{"compound": "tetragonal YCu₂Sb₂O₄Se₂", "space_group": "I4/mmm", "method": "r²SCAN+rVV10", "shear modulus [GPa]": 47.1, "Young's modulus [GPa]": 118, "Poisson ratio": 0.25, "density [g/cm³]": 6.54, "hydrostatic bulk modulus [GPa]": 73.1, "universal anisotropy index": 0.71}
{"compound": "monoclinic GeSiSe₃", "space_group": "C2/m", "method": "r²SCAN+rVV10", "shear modulus [GPa]": 16.3, "Young's modulus [GPa]": 40.3, "Poisson ratio": 0.24, "density [g/cm³]": 4.45, "hydrostatic bulk modulus [GPa]": 20.5, "universal anisotropy index": 4.1}
{"compound": "Mo3N2", "space_group": "R-3m", "method": "DFT (r2SCAN)", "shear modulus [GPa]": 155, "Young's modulus [GPa]": 404, "Poisson ratio": 0.30, "density [g/cm³]": 9.36, "hydrostatic bulk modulus [GPa]": 339, "universal anisotropy index": 0.37}
{"compound": "orthorhombic Mo₂PdPt₃", "space_group": "Pmm2", "method": "DFT (r2SCAN)", "shear modulus [GPa]": 135, "Young's modulus [GPa]": 350, "Poisson ratio": 0.29, "density [g/cm³]": 16.3, "hydrostatic bulk modulus [GPa]": 282, "universal anisotropy index": 0.54}
{"compound": "monoclinic Mg₂PdZn₆", "space_group": "C2/m", "method": "DFT (r2SCAN)", "shear modulus [GPa]": 27.1, "Young's modulus [GPa]": 73.1, "Poisson ratio": 0.35, "density [g/cm³]": 6.25, "hydrostatic bulk modulus [GPa]": 79.9, "universal anisotropy index": 2.9}
{"compound": "monoclinic NaHSO₄", "space_group": "P2₁/c", "method": "DFT (r2SCAN)", "shear modulus [GPa]": 15.6, "Young's modulus [GPa]": 40.1, "Poisson ratio": 0.28, "density [g/cm³]": 2.42, "hydrostatic bulk modulus [GPa]": 30.9, "universal anisotropy index": 0.66, "measured": "NaHSO4 (triclinic, P-1): density = 2.435 g/cm³"}
{"compound": "orthorhombic Ca₂PdAuAl₄", "space_group": "Amm2", "method": "DFT (r2SCAN)", "shear modulus [GPa]": 41.7, "Young's modulus [GPa]": 102, "Poisson ratio": 0.23, "density [g/cm³]": 5.08, "hydrostatic bulk modulus [GPa]": 57.2, "universal anisotropy index": 0.84}
{"compound": "cubic LaY₃Se₄", "space_group": "Pm3̄m", "method": "r²SCAN+rVV10", "shear modulus [GPa]": 35.2, "Young's modulus [GPa]": 92.6, "Poisson ratio": 0.32, "density [g/cm³]": 6.03, "hydrostatic bulk modulus [GPa]": 83.6, "universal anisotropy index": 4.9}
{"compound": "trigonal In₂Ga₇", "space_group": "P3̄1m", "method": "DFT (r2SCAN)", "shear modulus [GPa]": 13.4, "Young's modulus [GPa]": 37.0, "Poisson ratio": 0.38, "density [g/cm³]": 6.46, "hydrostatic bulk modulus [GPa]": 50.4, "universal anisotropy index": 11}
{"compound": "Ti2AuAl", "space_group": "P4/mmm", "method": "DFT (r2SCAN)", "shear modulus [GPa]": 62.4, "Young's modulus [GPa]": 163, "Poisson ratio": 0.30, "density [g/cm³]": 8.13, "hydrostatic bulk modulus [GPa]": 137, "universal anisotropy index": 1.8}
{"compound": "orthorhombic NbRu₆Al₅", "space_group": "Immm", "method": "DFT (r2SCAN)", "shear modulus [GPa]": 117, "Young's modulus [GPa]": 299, "Poisson ratio": 0.28, "density [g/cm³]": 8.43, "hydrostatic bulk modulus [GPa]": 229, "universal anisotropy index": 0.02}
{"compound": "CsRb4I5", "space_group": "R-3m", "method": "r²SCAN+rVV10", "shear modulus [GPa]": 5.6, "Young's modulus [GPa]": 14.7, "Poisson ratio": 0.30, "density [g/cm³]": 3.67, "hydrostatic bulk modulus [GPa]": 12.3, "universal anisotropy index": 5.0}
{"compound": "orthorhombic Zr₄Ru₃Ir", "space_group": "Pmmm", "method": "DFT (r2SCAN)", "shear modulus [GPa]": 72.0, "Young's modulus [GPa]": 192, "Poisson ratio": 0.34, "density [g/cm³]": 10.3, "hydrostatic bulk modulus [GPa]": 195, "universal anisotropy index": 0.04}
{"compound": "hexagonal CuAs", "space_group": "P6₃/mmc", "method": "DFT (r2SCAN)", "shear modulus [GPa]": 29.7, "Young's modulus [GPa]": 81.9, "Poisson ratio": 0.38, "density [g/cm³]": 7.28, "hydrostatic bulk modulus [GPa]": 114, "universal anisotropy index": 0.62}
{"compound": "tetragonal Ta₂NiRh", "space_group": "P4mm", "method": "DFT (r2SCAN)", "shear modulus [GPa]": 85.4, "Young's modulus [GPa]": 228, "Poisson ratio": 0.34, "density [g/cm³]": 14.4, "hydrostatic bulk modulus [GPa]": 234, "universal anisotropy index": 0.95}
{"compound": "orthorhombic Ca₄ZnGa₃", "space_group": "Pmm2", "method": "DFT (r2SCAN)", "shear modulus [GPa]": 22.9, "Young's modulus [GPa]": 56.8, "Poisson ratio": 0.24, "density [g/cm³]": 3.50, "hydrostatic bulk modulus [GPa]": 32.7, "universal anisotropy index": 2.6}